Computed values

r²SCAN+rVV10 run on 0.25 ML O(fcc)/Ir(111)-(2×2), Si atom (in ClSi; bonded to Cl, and to O and 2 Ir of the surface) of reacted SiH3Cl (split into ClSi (on Ir and O), 2 × H (on Ir) and OH (with O from the slab, with no bond to the surface)), adsorbed at a surface density of 0.98 × 10¹⁴ per cm² (remark: other products may be lower) finished: Si-Cl bond distance = 2.04 Å, adsorbate–substrate bond distance d(Si–O) = 1.63 Å, closest Si–Ir contact distance to the surface = 2.34 Å, longest Si–Ir(surf) bond length = 2.35 Å, vertical distance above the highest heavy atom of the adsorbate-free surface = 0.8 Å
RPBE run on coherent interface of Ir(111) with Ru(0001), near-coincidence match 1:1, rotated through 0°, Ru layer strained in plane by 0.5% and 0.5% (remark: the same calculation in r2SCAN missed its lab check; an idealized interface) finished: thermodynamic work of adhesion = 4.60 J/m2